With r2SCAN+rVV10 + harmonic transition-state theory on rescaled r2SCAN geometries and vibrations, we obtain for boron interstitial migration in Ta₂N (P-31m) (direction of highest diffusivity, parallel to the (001) plane, at equilibrium B replaces one N and pushes it off its site) (remark: not checked against measurements; the lowest interstitial has a host atom off its site, which may take a high barrier to reach; in the undisturbed crystal it would dissolve less, bind to vacancies more strongly and perhaps move faster; reaching this path from the most stable site may cost more) a log10 of the diffusion coefficient in m²/s at 100 °C of -47.2, a log10 of the diffusion coefficient in m²/s at 400 °C of -29.2, a log10 of the diffusion coefficient in m²/s at 800 °C of -20.8, an activation energy for diffusion from the Arrhenius slope at 400 °C of 2.99 eV and a log₁₀[D₀/(m² s⁻¹)] at 400 °C of -6.8.
Calculations on helium interstitial migration in NbAl₃ (I4/mmm) (along the fastest diffusion direction, in the (001) plane) with r2SCAN + harmonic transition-state theory (remark: not checked against measurements; one hop wasn't confirmed by a DFT saddle, so a barrier may be higher; most of the impurity would be trapped at vacancies, so a measured diffusivity would be lower) yield a log10 of the diffusion coefficient in m²/s at 100 °C of -17.1, a log10 of the diffusion coefficient in m²/s at 400 °C of -12.0, a log10 of the diffusion coefficient in m²/s at 800 °C of -9.7, an activation energy for diffusion from the Arrhenius slope at 400 °C of 0.85 eV and a log₁₀[D₀/(m² s⁻¹)] at 400 °C of -5.7.
Calculations on nitrogen interstitial migration in W₂C (P-31m) (ground state N_C with the C atom pushed out, slow axis [001]) with r2SCAN + harmonic transition-state theory (remark: not checked against measurements; the lowest interstitial has a host atom off its site, which may take a high barrier to reach; in the undisturbed crystal it would dissolve less, bind to vacancies more strongly and perhaps move faster; one saddle of the network is mostly a move of host atoms, with an assumed prefactor; most of the impurity would be trapped at vacancies, so a measured diffusivity would be lower; reaching this path from the most stable site may cost more) yield a log10 of the diffusion coefficient in m²/s at 100 °C of -34.0, a log10 of the diffusion coefficient in m²/s at 400 °C of -22.0, a log10 of the diffusion coefficient in m²/s at 800 °C of -16.5, an activation energy for diffusion from the Arrhenius slope at 400 °C of 1.98 eV and a log₁₀[D₀/(m² s⁻¹)] at 400 °C of -7.2.
Calculations on an added boron atom in amorphous WN (mean of per-cell values, not corrected for tunneling) with PBEsol + harmonic transition-state theory on rescaled r2SCAN geometries and vibrations (remark: not checked against measurements; a most stable site has a host atom moved to another place, and a lower one may have been missed; one hop may have a higher saddle; an unconverged hop may be higher; for H in metallic glasses such barriers are mostly above the measured ones; a learned potential made the glass; may be off by several orders of magnitude) yield a log10 of the diffusion coefficient in m²/s at 25 °C of -58.2, a log10 of the diffusion coefficient in m²/s at 100 °C of -47.8 and a log10 of the diffusion coefficient in m²/s at 400 °C of -29.4.
With PBEsol + harmonic transition-state theory on rescaled r2SCAN geometries and vibrations, we obtain for Ar migration by the interstitial mechanism in TaN (P-62m) (on the way Ar takes a site of N and pushes that atom out, in the slowest direction, within the (001) plane) (remark: not checked against measurements; the small cell strains the interstitial, raising its energy; the small cell strains the saddle, raising its energy; one saddle of the network is mostly a move of host atoms, with an assumed prefactor; a lower path may have been missed; most of the impurity would be trapped at vacancies, so a measured diffusivity would be lower) a log10 of the diffusion coefficient in m²/s at 100 °C of -53.7, a log10 of the diffusion coefficient in m²/s at 400 °C of -32.2, a log10 of the diffusion coefficient in m²/s at 800 °C of -22.2, an activation energy for diffusion from the Arrhenius slope at 400 °C of 3.58 eV and a log₁₀[D₀/(m² s⁻¹)] at 400 °C of -5.4.
Calculations on chlorine interstitial migration in Ag (Fm-3m) with PBEsol + harmonic transition-state theory on rescaled r2SCAN geometries and vibrations (remark: not checked against measurements; most of the impurity would be trapped at vacancies, so a measured diffusivity would be lower) yield a log10 of the diffusion coefficient in m²/s at 100 °C of -10.1, a log10 of the diffusion coefficient in m²/s at 400 °C of -8.5, a log10 of the diffusion coefficient in m²/s at 800 °C of -7.7, an activation energy for diffusion from the Arrhenius slope at 400 °C of 0.28 eV and a log₁₀[D₀/(m² s⁻¹)] at 400 °C of -6.4.
Calculations on helium interstitial migration in Ta (P4₂/mnm) (direction of lowest diffusivity, approximately isotropic) with r2SCAN+rVV10 + harmonic transition-state theory on rescaled r2SCAN geometries and vibrations (remark: not checked against measurements) yield a log10 of the diffusion coefficient in m²/s at 100 °C of -13.0, a log10 of the diffusion coefficient in m²/s at 400 °C of -10.0, a log10 of the diffusion coefficient in m²/s at 800 °C of -8.7, an activation energy for diffusion from the Arrhenius slope at 400 °C of 0.46 eV and a log₁₀[D₀/(m² s⁻¹)] at 400 °C of -6.5.
With RPBE + harmonic transition-state theory on rescaled r2SCAN geometries and vibrations, we obtain for S migration by the interstitial mechanism in WN (Pm-3m) (at rest S takes a site of N and pushes that atom out) (remark: not checked against measurements; the lowest interstitial has a host atom off its site, which may take a high barrier to reach; in the undisturbed crystal it would dissolve less, bind to vacancies more strongly and perhaps move faster; one saddle of the network is mostly a move of host atoms, with an assumed prefactor; a lower path may have been missed; most of the impurity would be trapped at vacancies, so a measured diffusivity would be lower) a log10 of the diffusion coefficient in m²/s at 100 °C of -62.9, a log10 of the diffusion coefficient in m²/s at 400 °C of -38.0, a log10 of the diffusion coefficient in m²/s at 800 °C of -26.4, an activation energy for diffusion from the Arrhenius slope at 400 °C of 4.14 eV and a log₁₀[D₀/(m² s⁻¹)] at 400 °C of -6.9.